Calculated properties

| Crystal | Space group | Method | Remark | Dissociation barrier of adsorbed NH3 (MLIP, on MLIP-relaxed structures) [eV] | Energy of the NH3 dissociation transition state, optimised and evaluated with a machine-learned interatomic potential [eV] | E_ads(dissociated NH3, adjacent fragments, MLIP//MLIP) [eV] |
|---|---|---|---|---|---|---|
| InZr3N2 (0001) | P63/mmc | PET-MAD, on structures that it relaxed and DFT didn't | on the Zr side of (0001), next to Zr | 0.43 | -0.479 | -2.94 |